DFT results

Formula, Space group, Method, Result
orthorhombic BaNiZn2 intermetallic, Cmcm, r2SCAN, states at the Fermi level per eV per atom of its element (Ba 5d) 0.73; states at the Fermi level per eV per atom of its element (Ni 3d) 0.46; states at the Fermi level per eV per atom of its element (Zn 3d) 0.010
tetragonal Mg3Pd2Au intermetallic, P4/mmm, r2SCAN, states at the Fermi level per eV per atom of its element (Pd 4d) 0.19; states at the Fermi level per eV per atom of its element (Au 5d) 0.052
cubic dysprosium rhodium carbide (DyRh3C), Pm-3m, r2SCAN, states at the Fermi level per eV per atom of its element (Dy 5d) 0.014; states at the Fermi level per eV per atom of its element (Rh 4d) 0.12; states at the Fermi level per eV per atom of its element (C 2p) 0.053
Ni2Ge, P63/mmc, r2SCAN, states at the Fermi level per eV per atom of its element (Ni 3d) 0.68; states at the Fermi level per eV per atom of its element (Ge 4s) 0.038; states at the Fermi level per eV per atom of its element (Ge 4p) 0.31
monoclinic Pt2AgZn6 intermetallic, C2/m, r2SCAN, states at the Fermi level per eV per atom of its element (Pt 5d) 0.21; states at the Fermi level per eV per atom of its element (Ag 4d) 0.072; states at the Fermi level per eV per atom of its element (Zn 3d) 0.007
trigonal Y2CmN3, P-3m1, r2SCAN, states at the Fermi level per eV per atom of its element (Y 4d) 0.018; states at the Fermi level per eV per atom of its element (Cm 6d) 0.021; states at the Fermi level per eV per atom of its element (Cm 5f) 0.038; states at the Fermi level per eV per atom of its element (N 2p) 0.039
cubic NbCoZn2 intermetallic, F-43m, r2SCAN, states at the Fermi level per eV per atom of its element (Nb 4d) 0.10; states at the Fermi level per eV per atom of its element (Co 3d) 0.22; states at the Fermi level per eV per atom of its element (Zn 3d) 0.002
HoNiSb2, P4/nmm, r2SCAN, states at the Fermi level per eV per atom of its element (Ho 5d) 0.49; states at the Fermi level per eV per atom of its element (Ni 3d) 0.76; states at the Fermi level per eV per atom of its element (Sb 5s) 0.031; states at the Fermi level per eV per atom of its element (Sb 5p) 0.37
orthorhombic lanthanum yttrium sulfide (LaY4S6), Cmcm, r2SCAN, states at the Fermi level per eV per atom of its element (La 5d) 0.23; states at the Fermi level per eV per atom of its element (La 4f) 0.12; states at the Fermi level per eV per atom of its element (Y 4d) 0.63; states at the Fermi level per eV per atom of its element (S 3p) 0.053
V2GaAl2, C2/c, r2SCAN, states at the Fermi level per eV per atom of its element (V 3d) 0.77; states at the Fermi level per eV per atom of its element (Ga 4s) 0.023; states at the Fermi level per eV per atom of its element (Ga 4p) 0.15; states at the Fermi level per eV per atom of its element (Al 3p) 0.13
Mg10ZnIn6, P-31m, r2SCAN, states at the Fermi level per eV per atom of its element (Zn 3d) 0.005; states at the Fermi level per eV per atom of its element (In 5s) 0.091; states at the Fermi level per eV per atom of its element (In 5p) 0.68
WFeB3, Cmcm, r2SCAN, states at the Fermi level per eV per atom of its element (W 5d) 0.59; states at the Fermi level per eV per atom of its element (Fe 3d) 0.79; states at the Fermi level per eV per atom of its element (B 2p) 0.080